First-principles data

Q: What does harmonic free energies on optB88-vdW//rev-vdW-DF2 give for a NH3 overlayer on the Al/Cu-terminated θ-CuAl2(101) surface (1.41 nm² cell) (remark: not checked against measurements; rough, and ignores reactions)?
A: The equilibrium adlayer density at 200 °C in 10 Pa NH3 is 0.0 per nm², the equilibrium adlayer density at 300 °C in 10 Pa NH3 is 0.0 per nm² and the equilibrium adlayer density at 400 °C in 10 Pa NH3 is 0.0 per nm².